Calculated properties

Formula	Symmetry	System	Functional	Remark	Result
TiSi₂	Fddd, #70	Ir(Si) defect, cell axes in order of increasing length a, b, c	PBEsol	not checked against measurements	formation energy relative to that of Ir's most stable site (extreme Ti-rich limit, where a native defect costs no energy) 0.00 eV; formation energy relative to that of Ir's most stable site (extreme Si-rich limit, where a native defect costs no energy) 4.70 eV; formation energy relative to that of Ir's most stable site (chemical potentials midway between their two extremes) 2.06 eV
AlRu	Pm3̄m, #221	Ir(Al) defect	r²SCAN	not checked against measurements; it's magnetic in only some functionals	formation energy relative to that of Ir's most stable site (extreme Ru-rich limit, where a native defect costs no energy) 1.03 eV; formation energy relative to that of Ir's most stable site (extreme Al-rich limit, where a native defect costs no energy) 2.93 eV; formation energy relative to that of Ir's most stable site (chemical potentials midway between their two extremes) 1.98 eV